Calculated properties

Formula, System, Theory, Remark, Result
"MeOH adsorbed on bare cubic TaN(100), distorted", "coverage 0.65 per nm², intact", vdW-DF2, "the same calculation in r2SCAN+rVV10 missed its lab check; the thin slab distorts; the surface is metastable, as it has a lower form", ΔE_ads (negative means binding) -1.00 eV
NiO adsorbed on Ni(111), -, rev-vdW-DF2, this method missed its lab check, "binding energy to the surface (negative if bound) -4.11 eV; formation energy relative to Ni(s), H₂O(g) and H₂(g) 1.27 eV"
Rh(acac)(cod) adsorbed on Rh(211) precovered with 11.2 H per nm², "1.78 nm² cell, acac: acetylacetonate, cod: 1,5-cyclooctadiene", r2SCAN+rVV10//rev-vdW-DF2, the same calculation in rev-vdW-DF2 missed its lab check on clean surfaces; the slab's lower magnetic state isn't used, binding energy to the surface (negative if bound) -2.73 eV; ΔE_ads relative to the clean surface (positive = weaker adsorption) 0.89 eV
CH3CH2OH adsorbed on Co(0001), -, optB88-vdW//rev-vdW-DF2, the same calculation in rev-vdW-DF2 missed its lab check, binding energy to the surface (negative if bound) -0.70 eV; formation energy w.r.t. CH₄(g) + H₂O(g) + H₂(g) 0.95 eV
"GeCl4 adsorbed on bare Ge(100), with buckled dimers (p(2×2))", "coverage 0.78 per nm², intact", r2SCAN+rVV10, "this method missed its lab check; at best metastable, as a reacted form is lower in r2SCAN+rVV10", ΔE_ads (negative means binding) -0.47 eV
CH3C(CH2)OH adsorbed on Ru(10-11), -, RPBE//rev-vdW-DF2, the same calculation in rev-vdW-DF2 missed its lab check, binding energy to the surface (negative if bound) -0.50 eV; formation energy w.r.t. CH₄(g) + H₂O(g) + H₂(g) 3.22 eV
(3-aminopropyl)triethoxysilane adsorbed on bare α-MoO3(010), "coverage 0.77 × 10¹⁴ cm⁻², molecular state", RPBE-D3//r2SCAN+rVV10, not checked against measurements, ΔE_ads (negative means binding) -0.70 eV
Si(NMe2)4 adsorbed on α-cristobalite SiO2(101) with 4.9 single silanols per nm², "coverage 0.61 × 10¹⁴ cm⁻², molecular state", RPBE-D3//r2SCAN+rVV10, the same calculation in r2SCAN+rVV10 missed its lab check, ΔE_ads (negative means binding) -0.93 eV
"Pt(MeCp)Me3 adsorbed on TiN(111), with a full layer of O in the places of the next N, and H on one O in three", "coverage 1.08 per nm², intact", r2SCAN+rVV10, not checked against measurements; an idealized termination, ΔE_ads (negative means binding) -0.91 eV
SiCl3CH3 adsorbed on Si-terminated tetragonal WSi2(112), -, r2SCAN+rVV10//rev-vdW-DF2, the same calculation in rev-vdW-DF2 missed its lab check, "binding energy to the surface (negative if bound) -0.46 eV; E_form using CH₄, SiH₄, HCl and H₂ gases as references -2.95 eV"
Co(CO)3(NO) adsorbed on Al/Co-terminated CoAl(110), -, optB88-vdW//rev-vdW-DF2, "the same calculation in rev-vdW-DF2 missed its lab check; some starts fell apart, so it may be short-lived", "binding energy to the surface (negative if bound) -2.87 eV; formation energy E_f with respect to solid cobalt and gaseous CH₄, H₂O, NH₃ and H₂ 5.36 eV"
AlCl3 adsorbed on bare monoclinic HfO2(001), "coverage 0.95 per nm², intact", rev-vdW-DF2//r2SCAN+rVV10, "not checked against measurements; counts from the monomer, though the vapour can be largely dimers; the surface is metastable, as it has a lower form; at best metastable, as a reacted form is lower in r2SCAN+rVV10", ΔE_ads (negative means binding) -3.08 eV
"Sn(NMe2)4 adsorbed on AlN(0001), with NH2 on three in four of the top Al atoms and NH3 on the rest", "coverage 1.00 per nm², intact", r2SCAN+rVV10, not checked against measurements; the slab has an unscreened polarization field, ΔE_ads (negative means binding) -0.75 eV
"adsorption system of SiBr₄ on hydroxylated TiO₂(001) (anatase), 4.7 terminal OH nm^-2", "coverage 0.78 × 10¹⁴ cm⁻², molecular state", ωB97M-V//r2SCAN+rVV10, not checked against measurements; the real surface's reconstruction is left out, ΔE_ads (negative means binding) -0.67 eV
SiH(CH3)3 adsorbed on Ir(111) precovered with 7.8 CH3 per nm², 1.03 nm² cell, rev-vdW-DF2, this method missed its lab check on clean surfaces, binding energy to the surface (negative if bound) -0.30 eV
"CO adsorbed on hydroxylated monoclinic ZrO2(-111), with 4.5 bridging OH per nm²", "coverage 0.75 per nm², intact", ωB97M-V//r2SCAN+rVV10, not checked against measurements, ΔE_ads (negative means binding) -0.47 eV
atomically adsorbed chlorine on the Si termination of tetragonal MoSi₂(112) after preadsorption of 4.8 Si atoms per nm², A = 1.24 nm², rev-vdW-DF2, this method missed its lab check on clean surfaces; an adsorbed state may be short-lived, binding energy to the surface (negative if bound) -3.74 eV; ΔE_ads relative to the clean surface (positive = weaker adsorption) 0.04 eV
atomic H adsorbed on bare bixbyite Y2O3(111), at an adsorbate coverage of 0.52 per square nanometre, r2SCAN+rVV10, not checked against measurements, ΔE_ads (negative means binding) -2.05 eV; E_ads (vs. ½ H₂) 0.28 eV
AlMeCl2 adsorbed on amorphous Al2O3 with 7.2 OH per nm², "coverage 0.90 × 10¹⁴ cm⁻², molecular state", rev-vdW-DF2//r2SCAN+rVV10, "not checked against measurements; one small patch, and a learned potential made the glass; counts from the monomer, though the vapour can be largely dimers; the surface is metastable, as it has a lower form", ΔE_ads (negative means binding) -2.24 eV
Co(acac)3 adsorbed on Si-terminated CoSi2(111), acac: acetylacetonate, rev-vdW-DF2, this method missed its lab check, "binding energy to the surface (negative if bound) -0.93 eV; E_f (vs. Co(s), CH₄(g), H₂O(g), H₂(g)) 15.03 eV"
C₂H₄ adsorbed on the clean RuAl(110) surface, "coverage 1.00 × 10¹⁴ cm⁻², molecular state", r2SCAN+rVV10, this method missed its lab check, ΔE_ads (negative means binding) -1.56 eV
Si(OEt)4 adsorbed on bare MgO(100), "coverage 0.71 per nm², intact", rev-vdW-DF2//r2SCAN+rVV10, not checked against measurements, ΔE_ads (negative means binding) -1.72 eV
EtCOOH adsorbed on bare β-Mo2N(001), "coverage 0.69 × 10¹⁴ cm⁻², molecular state", rev-vdW-DF2, "the same calculation in r2SCAN+rVV10 missed its lab check; the surface is metastable, as it has a lower form", ΔE_ads (negative means binding) -1.70 eV
"SiMe3(NMe2) adsorbed on bare NiSi(010), in the setting Pnma, whose b is the shortest axis", "coverage 0.89 × 10¹⁴ cm⁻², molecular state", r2SCAN+rVV10, "not checked against measurements; the thin slab distorts; the surface is metastable, as it has a lower form", ΔE_ads (negative means binding) -1.55 eV
CO₂ on Al-terminated γ-TiAl(110), -, rev-vdW-DF2, this method missed its lab check, binding energy to the surface (negative if bound) -1.19 eV; formation energy w.r.t. H₂O(g) + CH₄(g) + H₂(g) 0.80 eV
"hexafluorobutadiene adsorbed on Si(111), with one H on each top Si atom", "coverage 0.87 × 10¹⁴ cm⁻², molecular state", rev-vdW-DF2//r2SCAN+rVV10, not checked against measurements, ΔE_ads (negative means binding) -0.28 eV
"BuPO3H2 adsorbed on Si0.5Ge0.5(100)-(2×1), with one H on each dimer atom", "coverage 0.41 × 10¹⁴ cm⁻², molecular state", rev-vdW-DF2//r2SCAN+rVV10, "not checked against measurements; one random arrangement of the alloy; at best metastable, as a reacted form is lower in r2SCAN+rVV10", ΔE_ads (negative means binding) -0.65 eV
BMe3 adsorbed on β-Si3N4(0001) with 6.0 NH2 and 6.0 NH per nm², "coverage 0.67 per nm², intact", ωB97M-V//r2SCAN+rVV10, not checked against measurements, ΔE_ads (negative means binding) -0.89 eV
"I(ads) on Si-precovered, Si-terminated C54-TiSi₂(111) (17.6 Si adatoms per nm²)", A = 1.36 nm², rev-vdW-DF2, this method missed its lab check on clean surfaces; the surface itself rearranges; the layer rearranges into a lower form than its reference; the layer has a lower arrangement that the search missed; the search may have missed a lower arrangement of the layer, binding energy to the surface (negative if bound) -2.92 eV; ΔE_ads relative to the clean surface (positive = weaker adsorption) -0.46 eV
Al(Me-amd)(CH3)2 adsorbed on Al-terminated θ-CuAl2(001), "Me-amd: N,N'-dimethylacetamidinate", optB88-vdW//rev-vdW-DF2, "the same calculation in rev-vdW-DF2 missed its lab check; some starts fell apart, so it may be short-lived", "binding energy to the surface (negative if bound) -1.91 eV; E_f (vs. Al(s), CH₄(g), NH₃(g), H₂(g)) 2.38 eV"
"HNMe2 adsorbed on amorphous Si2N2O with 1.7 NH2, 3.4 OH and 3.4 NH per nm²", "coverage 0.85 × 10¹⁴ cm⁻², molecular state", r2SCAN+rVV10, "not checked against measurements; one small patch, and a learned potential made the glass; the surface is metastable, as it has a lower form", ΔE_ads (negative means binding) -0.79 eV
"HfCl4 adsorbed on fluorinated bixbyite In2O3(111), with 10.1 F per nm²", "coverage 0.56 per nm², intact", RPBE-D3//r2SCAN+rVV10, not checked against measurements; one of several forms of this termination; a bond of the surface opens, ΔE_ads (negative means binding) -1.35 eV